DFT results

Calculations on TaW2Si6 (C2/m) with DFT (LDA) yield an average DOS within approximately ±0.4 eV of the Fermi level of 0.229 states/eV per atom.
With LAK, we obtain for substitutional Ni on the Pt site (site 1 of 3) in Al1 Pt3 (P4/mbm, no. 127) (1 out of 24) an average DOS within approximately ±0.4 eV of the Fermi level of 0.520 states/eV per atom.
With DFT-PBE, we obtain for a neutral B-on-Te antisite defect in a sheet of B2 S2 Te1 (35 atoms per supercell) an average DOS within approximately ±0.4 eV of the Fermi level of 0.282 states/eV per atom.
With revPBE, we obtain for a neutral As vacancy defect in As1 Ga3 P1 Sb1 (P3m1, no. 156) (24 atoms per supercell) an average DOS within approximately ±0.4 eV of the Fermi level of 0.213 states/eV per atom.
With DFT-PBE, we obtain for Na substituting for Hf in HfTi2C3 (P-3m1) (1 in 4) an average DOS within approximately ±0.4 eV of the Fermi level of 0.280 states/eV per atom.
With DFT-PBEsol, we obtain for substitutional Pb on the Mg site in Al4 Mg1 (P$\bar{1}$, no. 2) (1 out of 7) an average DOS within approximately ±0.4 eV of the Fermi level of 0.405 states/eV per atom.
With DFT-r2SCAN, we obtain for neutral interstitial W in Al2 C2 Hf3 W1 (P3m1, no. 156) (32 atoms per supercell) an average DOS within approximately ±0.4 eV of the Fermi level of 0.392 states/eV per atom.
With DFT-PBEsol, we obtain for a neutral Al-on-Cu antisite defect in Al2 Cu1 N4 Si1 (P$\bar{6}$m2, no. 187) (32 atoms per supercell) an average DOS within approximately ±0.4 eV of the Fermi level of 0.113 states/eV per atom.
With DFT-PBEsol, we obtain for neutral interstitial C in C3 Hf1 Nb1 Ta1 (I4mm, no. 107) (30 atoms per supercell) an average DOS within approximately ±0.4 eV of the Fermi level of 0.283 states/eV per atom.
Calculations on neutral interstitial B in B6 Y1 (Pm$\bar{3}$m, no. 221) (28 atoms per supercell) with DFT-PBEsol yield an average DOS within approximately ±0.4 eV of the Fermi level of 0.102 states/eV per atom.
Calculations on 1T-NbSe$_2$ (P$\bar{3}$m1, no. 164) with rSCAN yield an average DOS within approximately ±0.4 eV of the Fermi level of 0.522 states/eV per atom.
Calculations on a neutral Si-on-Ge antisite defect in C3 Ge1 Si4 (P$\bar{4}$3m, no. 215) (32 atoms per supercell) with DFT-PBEsol (remark: doubtful) yield an average DOS within approximately ±0.4 eV of the Fermi level of 0.117 states/eV per atom.
With MS2, we obtain for substitutional I on the Te site (site 1 of 5) in Hf4 Se3 Te5 (P3m1, no. 156) (1 out of 15) an average DOS within approximately ±0.4 eV of the Fermi level of 0.263 states/eV per atom.
Calculations on substitutional O on the C site in C1 Mo1 N1 Nb1 (P3m1, no. 156) (11.1% O substitution) with WC yield an average DOS within approximately ±0.4 eV of the Fermi level of 0.366 states/eV per atom.
Calculations on Mo1 Si6 W2 (Fmmm, no. 69) with DFT-PBEsol yield an average DOS within approximately ±0.4 eV of the Fermi level of 0.125 states/eV per atom.
Calculations on pyrite-type SiP$_2$ (Pa$\bar{3}$, no. 205) with optB86b-vdW yield an average DOS within approximately ±0.4 eV of the Fermi level of 0.130 states/eV per atom.
Calculations on Al2 Cd2 Mg3 (Cm, no. 8) with DFT (LDA) yield an average DOS within approximately ±0.4 eV of the Fermi level of 0.381 states/eV per atom and a Mg$_3$Al$_4$–Mg$_3$Cd$_4$ mixing energy (C2/m endmembers as reference) of 27.91 meV/atom.
With DFT-r2SCAN, we obtain for substitutional S on the N site (site 2 of 3) in C1 N5 Zr6 (P$\bar{3}$m1, no. 164) (20% S substitution) an average DOS within approximately ±0.4 eV of the Fermi level of 0.337 states/eV per atom.
With PBE+D3(BJ), we obtain for Cd3 S1 Se2 (P$\bar{3}$m1, no. 164) (remark: doubtful) an average DOS within approximately ±0.4 eV of the Fermi level of 0.135 states/eV per atom.
With DFT-r2SCAN, we obtain for ullmannite-type NiSbSe an average DOS within approximately ±0.4 eV of the Fermi level of 0.447 states/eV per atom.
Calculations on P substituting for Te in Sn2S3Te (P3m1) (1 in 4) with DFT (LDA) yield an average DOS within approximately ±0.4 eV of the Fermi level of 0.215 states/eV per atom.
With DFT-PBE, we obtain for substitutional P on the N site (next to 4 Hf and 2 Ti) in Hf3 N4 Ti1 (I4/mmm, no. 139) (1 out of 16) an average DOS within approximately ±0.4 eV of the Fermi level of 0.376 states/eV per atom.
Calculations on a sheet of SbNbSe4 (under +3% of biaxial strain in its plane) with DFT-r2SCAN yield an average DOS within approximately ±0.4 eV of the Fermi level of 0.230 states/eV per atom.
Calculations on neutral interstitial O in rock-salt SnP (Fm$\bar{3}$m, no. 225) (32 atoms per supercell) with DFT-PBE yield an average DOS within approximately ±0.4 eV of the Fermi level of 0.353 states/eV per atom.